DFT results

formula  space group  system  theory  remark  result  experimental value
Sr6MgAg  I4/mmm  (100) surface, thickness t = 14.3 Å  SOGGA  -  vacuum work function 2.66 eV  -
cubic La2O3  -  Na atom occupying a La lattice site (site 1 of 2), 1 out of 16  HSE06  -  computed largest Eg near the Fermi energy 4.333 eV; computed occupied-unoccupied gap 0.000 eV; total spin moment ms of the cell 2 μB; max. atomic spin moment ms 0.207 μB  La2O3 (C-form, Ia-3): optical gap 5.6 eV (film, onset of strong absorption, UV absorption edge)
Sc4CSe2S  I-4m2  -  r2SCAN  doubtful: the cell and its end members may not have kept one structure  enthalpy of mixing ΔH_mix from the I4/mmm end members Sc4CS3 and Sc4CSe3 7.550 meV per atom  -
Sc2In2AlGa2N7  Cm  -  HSE06  -  average nearest-neighbor distance around Ga (CN = 6) 2.192 Å; average nearest-neighbor distance around Al (CN = 6) 2.130 Å  -
Ba3RuFe2O9  P-3m1  neutral O vacancy (next to 1 Fe and 1 Ru), 30-atom cell  r2SCAN  -  density of electronic states g(E) within roughly 0.4 eV on either side of the Fermi level 0.201 states/eV per atom; near-EF spin polarization -3.06 %; total spin moment ms of the cell 25.08 μB; max. atomic spin moment ms 3.909 μB  -
Sn2SiGeN4  Cm  -  r²SCAN+D3(BJ)  -  orientationally averaged effective hole mass (harmonic average) 0.586 m0; highest Γ-point phonon frequency of the simulation cell 886.5 cm-1  -
Na2CN2  C2/m  (100) surface, thickness t = 7.1 Å  HSE06  -  E_vac − E_VBM 4.62 eV  -
Na2ScCrO4  P2/m  Co atom occupying a Cr lattice site, 1 out of 4  r2SCAN  doubtful  max. atomic spin moment ms 3.057 μB  -
MgAg2Cu  -  (110) film, about 11 Å thick, with Au for the outermost Ag  r2SCAN  -  density of electronic states g(E) within roughly 0.2 eV on either side of the Fermi level 0.288 states/eV per atom  -
WC-type RuB  -  -  WC  -  computed band gap 0.00 eV  -
Au4Ag  C2/m  (110) surface, thickness t = 6.9 Å  EAM (force field)  doubtful  E_surf 1.22 J m⁻²  -
Tb2O3  P-3m1  -  PBEsol  -  density of electronic states g(E) within roughly 0.2 eV on either side of the Fermi level 2.530 states/eV per atom; near-EF spin polarization -100 %; max. atomic spin moment ms 5.814 μB  -